[HSE06 hybrid DFT] ferroelectric lithium metaniobate (space group R3c), Pd atom occupying a Nb lattice site (remark: less sure for a partly filled d or f shell; a charge may not be stable; the host's gap is unsure): transition level above valence band (-1/-2) = 2.95 eV, transition level below conduction band (-1/-2) = 2.18 eV, transition level above valence band (-2/-3) = 3.10 eV, transition level below conduction band (-2/-3) = 2.03 eV
[HSE06 hybrid DFT] Al₈SbAs₇ (space group F4̄3m), Sn atom occupying an As lattice site, ordered-alloy host, Wyckoff position 24g, coordinated by 4 Al atoms (mean bond length 2.47 Å) (remark: not checked against measurements): transition level above valence band (+1/0) = 0.28 eV, transition level below conduction band (+1/0) = 1.38 eV, transition level above valence band (0/-1) = 0.76 eV, transition level below conduction band (0/-1) = 0.91 eV